transition-state theory on HSE06-D3(BJ)//r²SCAN+rVV10 run on a-SiO2 with a surface OH coverage of 4.1 per nm², reaction Ru(tmm)(CO)3 → Ru(tmm)(CO)2* + CO (Ru(tmm)(CO)3 = tricarbonyl(trimethylenemethane)ruthenium) at a full inhibitor layer of HCOOH (bound by HCOOH + OH* → CHO2* + H2O; 4.1 per nm²), less one molecule per cell,, 1.45 nm² supercell, gas pressure 10 Pa (remark: not checked against measurements; one patch of a glass that a learned potential made; the slab has a lower form; with estimated vibrations) finished: log10 of the site-normalised net rate (s⁻¹) at 150 °C, parallel reactions not considered = -17.4, log10 of the site-normalised net rate (s⁻¹) at 250 °C, parallel reactions not considered = -14.4, log10 of the site-normalised net rate (s⁻¹) at 350 °C, parallel reactions not considered = -12.4
transition-state theory on rev-vdW-DF2//r²SCAN+rVV10 run on a-Al2O3 with a surface OH coverage of 7.2 per nm², reaction [C6H5S]* + Mo(CO)6 → [C6H5S]Mo(CO)5* + CO at a full inhibitor layer of benzenethiol (bound by PhSH + OH* → C6H5S* + H2O; 2.7 per nm²), less one molecule per cell,, 1.11 nm² supercell, gas pressure 10 Pa (remark: not checked against measurements; one patch of a glass that a learned potential made; the slab has a lower form; with estimated vibrations) finished: log10 of the site-normalised net rate (s⁻¹) at 150 °C, parallel reactions not considered = -7.1, log10 of the site-normalised net rate (s⁻¹) at 250 °C, parallel reactions not considered = -5.9, log10 of the site-normalised net rate (s⁻¹) at 350 °C, parallel reactions not considered = -5.0
transition-state theory on rev-vdW-DF2//r²SCAN+rVV10 run on pristine Ru(0001), reaction [C2H2N3]H* + Hf(NMe2)4 → [C2H2N3]Hf(NMe2)3* + HNMe2 (Hf(NMe2)4 = tetrakis(dimethylamido)hafnium) at a full inhibitor layer of 1,2,4-triazole (bound by triazole → C2H3N3*; 3.8 per nm²), 1.57 nm² supercell, gas pressure 10 Pa (remark: not checked against measurements; with estimated vibrations) finished: log10 of the site-normalised net rate (s⁻¹) at 150 °C, parallel reactions not considered = -10.4, log10 of the site-normalised net rate (s⁻¹) at 250 °C, parallel reactions not considered = -9.7, log10 of the site-normalised net rate (s⁻¹) at 350 °C, parallel reactions not considered = -9.2
transition-state theory on r²SCAN+rVV10 run on a-Si3N4 with 4.3 NH2/nm² and 4.3 NH/nm², reaction [C2F3O2]* + Hf(NMe2)4 → NMe2* + [C2F3O2]Hf(NMe2)3 (Hf(NMe2)4 = tetrakis(dimethylamido)hafnium) at a full inhibitor layer of CF3COOH (bound by CF3COOH + NH2* → C2O2F3* + NH3; 3.4 per nm²), 1.16 nm² supercell, gas pressure 10 Pa (remark: not checked against measurements; an unconfirmed saddle; its edge-sharing tetrahedra may be unusually reactive; one patch of a glass that a learned potential made; the slab has a lower form; with estimated vibrations) finished: log10 of the site-normalised net rate (s⁻¹) at 150 °C, parallel reactions not considered = -28.1, log10 of the site-normalised net rate (s⁻¹) at 250 °C, parallel reactions not considered = -23.8, log10 of the site-normalised net rate (s⁻¹) at 350 °C, parallel reactions not considered = -21.0
transition-state theory on rev-vdW-DF2//r²SCAN+rVV10 run on pristine W(110), reaction [C6H13S]* + HfCp(NMe2)3 → NMe2* + [C6H13S]Hf(C5H5)(NMe2)2 (HfCp(NMe2)3 = (cyclopentadienyl)tris(dimethylamido)hafnium) at a full inhibitor layer of hexanethiol (bound by HexSH → C6H13S* + ½ H2; 6.1 per nm²), less one molecule per cell,, 1.48 nm² supercell, gas pressure 10 Pa (remark: not checked against measurements; from a constrained structure, not a true saddle; the final products' energy is unknown; the reference layer relaxed to a lower form; with estimated vibrations) finished: log10 of the site-normalised net rate (s⁻¹) at 150 °C, parallel reactions not considered = -89.8, log10 of the site-normalised net rate (s⁻¹) at 250 °C, parallel reactions not considered = -74.0, log10 of the site-normalised net rate (s⁻¹) at 350 °C, parallel reactions not considered = -63.2